DFT results

crystal, symmetry, system, functional, remark, result
Cu₂MgMnS₄, "I4̄2m, tetragonal", at 300 kelvin, r2SCAN, "metallic, and in good metals electrons carry most of the heat; the lattice part leaves out scattering by electrons, so may be too high", lattice thermal conductivity 8.4 W m-1 K-1; lattice thermal conductivity κ_l in the absence of isotopic disorder 8.5 W m-1 K-1; lattice thermal conductivity of a polycrystal with 100 nm grains 4.3 W m-1 K-1; thermal diffusivity due to phonons 4.3 mm²/s; isochoric volumetric heat capacity 1.94 MJ/(m³ K); heat-capacity-weighted anharmonic linewidth-to-frequency ratio in percent 2.2
Pt3Ga7, Im-3m, -, r²SCAN with spin–orbit coupling, "The undoped crystal's own electrons and holes change the coefficient by 10 μV/K or more up to 10²¹ per cm³ at 300 K, up to 10²¹ at 600 K and up to 10²¹ at 900 K, and the second set's often at heavier doping and lower temperature too. Those values, of which some even have their sign reversed, hang on the overlap, and on giving electrons and holes the same relaxation time. HSE06 gives these bands no gap", intrinsic S at T = 300 K (DOS scattering model) -10 uV/K; intrinsic S at T = 600 K (DOS scattering model) -18 uV/K; intrinsic S at T = 900 K (DOS scattering model) -24 uV/K
tugtupite (Na₄BeAlSi₄O₁₂Cl), -, at 600 kelvin, r2SCAN, -, frequency below which phonons contribute 50% of κ_L 58 cm⁻¹; frequency below which phonons contribute 90% of κ_L 426 cm⁻¹
monoclinic InSe, -, at 600 kelvin, r²SCAN+rVV10, -, force from third-order IFCs as % of that from second-order IFCs at classical thermal displacements 26; 100 × τ_4ph⁻¹/τ_total⁻¹ for heat-carrying modes 18; percentage contribution of tunneling to thermal conductivity 4
B4 MgSe, -, -, r²SCAN+rVV10, -, elastic compliance sum S11 + S12 at 0 K 12.0 1/TPa; compliance coefficient S13 (0 K) -5.59 1/TPa; compliance coefficient S33 (0 K) 18.4 1/TPa
MgPd6Bi, P4/mmm, -, PBEsol with spin–orbit coupling, -, high-energy cut-off of the phonon spectrum 32 meV
SrCaGaGeN, "P2₁/m, monoclinic", -, r2SCAN, -, rms displacement of Ga along the a axis at 298 K 0.081 Å; r.m.s. amplitude of vibration of gallium parallel to the b axis at 298 K 0.084 Å; Ga c-axis RMS displacement at 298 K 0.105 Å; rms displacement of Ge along the a axis at 298 K 0.090 Å; r.m.s. amplitude of vibration of germanium parallel to the b axis at 298 K 0.082 Å; Ge c-axis RMS displacement at 298 K 0.118 Å
CsLiBr2, P4/nmm, electrons, HSE06 with spin–orbit coupling, -, maximum PF/τ at 300 K 2.4 ×10¹⁰ W/(m K² s); maximum PF/τ at 600 K 6.8 ×10¹⁰ W/(m K² s); maximum PF/τ at 900 K 13 ×10¹⁰ W/(m K² s)